Simulation summary

| crystal | space group | method | remark | energy of formation [eV per atom] |
|---|---|---|---|---|
| Fe2PtMn | I4/mmm, #139 | GGA-PBE | not the ground state | -0.11 |
| SmMn2AlAs | I4mm | GGA-PBEsol | - | -0.36 |
| ordered Ge0.8125Si0.1875 | Cm, #8 | GGA-PBE | doubtful: it includes the strain energy of another functional's geometry | 0.04 |
| MgVAsO6 | Cm, #8 | GGA-PBEsol | - | -2.05 |
| La3Ir2 | R-3, #148 | BLYP | - | -0.82 |
| VReS3Se | P3m1, #156 | DFT-LDA | doubtful: it includes the strain energy of another functional's geometry | -0.71 |
| Cu2InGaO4 | P-3m1 | GGA-PBE | - | -1.16 |
| La3YO6 | Cm, #8 | GGA-PBE | doubtful: it includes the strain energy of another functional's geometry | -3.50 |
| Mg2SnGeO6 | R3, #146 | GGA-PBEsol | - | -2.16 |
| Pt4S4SeTe3 | R3m, #160 | rSCAN | doubtful: it includes the strain energy of another functional's geometry | -0.42 |
| K2TaNbO6 | R3m | revPBE | doubtful: it includes the strain energy of another functional's geometry | -2.59 |
| As2IrCoO6 | P4mm, #99 | rev-vdW-DF2 | - | -0.63 |